Simulation summary

compound, symmetry, system, theory, electron affinity (EA) [eV]
copper germanium selenide(010), Cc, d_slab = 11.9 Å, PBEsol+D3(BJ), 4.62
cadmium hafnate(001), C2/m, d_slab = 21.2 Å, HSE06@PBE, 3.34